Simulation summary

Q: What does r²SCAN shifted to the HSE06 gap give for ScAlN2 (Pmc21, orthorhombic)?
A: The direct absorption onset at α = 1 μm⁻¹ is 4.57 eV, the theoretical onset energy in excess of the band gap E_g is 0.34 eV, the direct absorption onset at α = 10 μm⁻¹ is 5.06 eV, the direct optical absorption coefficient α at λ = 589 nm is 0.00 per μm and the photovoltaic efficiency limit of a 0.5 μm film from direct optical transitions is 0.0 %.

Task: estimate the r²SCAN+rVV10 shifted to the HSE06 gap result for C5H4NBr3 (C2/m, monoclinic).
Answer: direct absorption onset at α = 1 μm⁻¹ 3.33 eV, theoretical onset energy in excess of the band gap E_g 0.13 eV, direct absorption onset at α = 10 μm⁻¹ 3.77 eV, direct optical absorption coefficient α at λ = 589 nm 0.00 per μm and photovoltaic efficiency limit of a 0.5 μm film from direct optical transitions 2.0 %

Task: estimate the r²SCAN shifted to the HSE06 gap result for NaCuO (I4/mmm, tetragonal).
Answer: direct absorption onset at α = 1 μm⁻¹ 2.82 eV, theoretical onset energy in excess of the band gap E_g 0.13 eV, direct absorption onset at α = 10 μm⁻¹ 4.01 eV, direct optical absorption coefficient α at λ = 589 nm 0.00 per μm and photovoltaic efficiency limit of a 0.5 μm film from direct optical transitions 6.4 %

Q: What does r²SCAN+rVV10 shifted to the HSE06 gap give for K2MgI2Br2 (C2/m, monoclinic)?
A: The direct absorption onset at α = 1 μm⁻¹ is 4.73 eV, the theoretical onset energy in excess of the band gap E_g is 0.15 eV, the direct absorption onset at α = 10 μm⁻¹ is 5.34 eV, the direct optical absorption coefficient α at λ = 589 nm is 0.00 per μm and the photovoltaic efficiency limit of a 0.5 μm film from direct optical transitions is 0.0 %.

Task: estimate the r²SCAN+rVV10 shifted to the HSE06 gap result for C5H6O6U (P21/c, monoclinic).
Answer: direct absorption onset at α = 1 μm⁻¹ 4.73 eV, theoretical onset energy in excess of the band gap E_g 0.06 eV, direct absorption onset at α = 10 μm⁻¹ 4.91 eV, direct optical absorption coefficient α at λ = 589 nm 0.00 per μm and photovoltaic efficiency limit of a 0.5 μm film from direct optical transitions 0.0 %

Task: estimate the r²SCAN shifted to the HSE06 gap result for Rb3AlO3 (C2/m).
Answer: direct absorption onset at α = 1 μm⁻¹ 4.93 eV, theoretical onset energy in excess of the band gap E_g 0.65 eV, direct absorption onset at α = 10 μm⁻¹ 5.62 eV, direct optical absorption coefficient α at λ = 589 nm 0.00 per μm and photovoltaic efficiency limit of a 0.5 μm film from direct optical transitions 0.0 %

Q: What does r²SCAN shifted to the HSE06 gap give for Sr2GaNbO6 (C2/m, monoclinic)?
A: The direct absorption onset at α = 1 μm⁻¹ is 5.11 eV, the theoretical onset energy in excess of the band gap E_g is 0.15 eV, the direct absorption onset at α = 10 μm⁻¹ is 5.52 eV, the direct optical absorption coefficient α at λ = 589 nm is 0.00 per μm and the photovoltaic efficiency limit of a 0.5 μm film from direct optical transitions is 0.0 %.

Task: estimate the r²SCAN+U shifted to the HSE06 gap result for TlCr(SO4)2 (P-3, trigonal).
Answer: direct absorption onset at α = 1 μm⁻¹ 4.89 eV, theoretical onset energy in excess of the band gap E_g 0.05 eV, direct absorption onset at α = 10 μm⁻¹ 5.18 eV, direct optical absorption coefficient α at λ = 589 nm 0.00 per μm and photovoltaic efficiency limit of a 0.5 μm film from direct optical transitions 0.0 %

Q: What does r²SCAN+U+rVV10 shifted to the HSE06 gap give for Ca3VI8 (R-3m, rhombohedral)?
A: The direct absorption onset at α = 1 μm⁻¹ is 4.64 eV, the theoretical onset energy in excess of the band gap E_g is 0.72 eV, the direct absorption onset at α = 10 μm⁻¹ is 5.41 eV, the direct optical absorption coefficient α at λ = 589 nm is 0.00 per μm and the photovoltaic efficiency limit of a 0.5 μm film from direct optical transitions is 0.0 %.

Q: What does r²SCAN+U shifted to the HSE06 gap give for MgMn2WO6 (P21/c, monoclinic)?
A: The direct absorption onset at α = 1 μm⁻¹ is 3.51 eV, the theoretical onset energy in excess of the band gap E_g is 0.12 eV, the direct absorption onset at α = 10 μm⁻¹ is 3.66 eV, the direct optical absorption coefficient α at λ = 589 nm is 0.00 per μm and the photovoltaic efficiency limit of a 0.5 μm film from direct optical transitions is 1.2 %.

Task: estimate the r²SCAN shifted to the HSE06 gap result for Na2CaV4O12 (P4/nbm, tetragonal).
Answer: direct absorption onset at α = 1 μm⁻¹ 4.54 eV, theoretical onset energy in excess of the band gap E_g 0.10 eV, direct absorption onset at α = 10 μm⁻¹ 4.74 eV, direct optical absorption coefficient α at λ = 589 nm 0.00 per μm and photovoltaic efficiency limit of a 0.5 μm film from direct optical transitions 0.0 %

Task: estimate the r²SCAN shifted to the HSE06 gap result for Tl3AgCr4O14 (C2/c).
Answer: direct absorption onset at α = 1 μm⁻¹ 2.86 eV, theoretical onset energy in excess of the band gap E_g 0.01 eV, direct absorption onset at α = 10 μm⁻¹ 2.92 eV, direct optical absorption coefficient α at λ = 589 nm 0.00 per μm and photovoltaic efficiency limit of a 0.5 μm film from direct optical transitions 6.2 %

Q: What does r²SCAN+U shifted to the HSE06 gap give for MgV2O4 (C2/c)?
A: The direct absorption onset at α = 1 μm⁻¹ is 2.86 eV, the theoretical onset energy in excess of the band gap E_g is 0.23 eV, the direct absorption onset at α = 10 μm⁻¹ is 2.96 eV, the direct optical absorption coefficient α at λ = 589 nm is 0.00 per μm and the photovoltaic efficiency limit of a 0.5 μm film from direct optical transitions is 5.9 %.

Task: estimate the r²SCAN+rVV10 shifted to the HSE06 gap result for C18H19BrO2 (P21, monoclinic).
Answer: direct absorption onset at α = 1 μm⁻¹ 3.81 eV, theoretical onset energy in excess of the band gap E_g 0.08 eV, direct absorption onset at α = 10 μm⁻¹ 4.42 eV, direct optical absorption coefficient α at λ = 589 nm 0.00 per μm and photovoltaic efficiency limit of a 0.5 μm film from direct optical transitions 0.2 %

Q: What does r²SCAN+rVV10 shifted to the HSE06 gap give for C5H9CdClN2S3 (P-1, triclinic)?
A: The direct absorption onset at α = 1 μm⁻¹ is 5.05 eV, the theoretical onset energy in excess of the band gap E_g is 0.15 eV, the direct absorption onset at α = 10 μm⁻¹ is 5.25 eV, the direct optical absorption coefficient α at λ = 589 nm is 0.00 per μm and the photovoltaic efficiency limit of a 0.5 μm film from direct optical transitions is 0.0 %.

Task: estimate the r²SCAN shifted to the HSE06 gap result for HgZrTeO6 (P-31c, trigonal).
Answer: direct absorption onset at α = 1 μm⁻¹ 3.65 eV, theoretical onset energy in excess of the band gap E_g 0.76 eV, direct absorption onset at α = 10 μm⁻¹ 4.37 eV, direct optical absorption coefficient α at λ = 589 nm 0.00 per μm and photovoltaic efficiency limit of a 0.5 μm film from direct optical transitions 0.6 %